First-principles data

At the r2SCAN+U level, Ti2PuBaO6 (space group P4/mmm) shows a sizes of spin moments (with spin-orbit coupling, Pu) of 4.60 μB, a sizes of spin moments (with spin-orbit coupling, Ti) of 0.34 μB and a net spin moment (with spin-orbit coupling) of 5.85 μB per formula unit.
At the r²SCAN level, BePt4Co (space group P4/mmm) shows a sizes of spin moments (with spin-orbit coupling, Co) of 2.22 μB and a net spin moment (with spin-orbit coupling) of 2.69 μB per formula unit.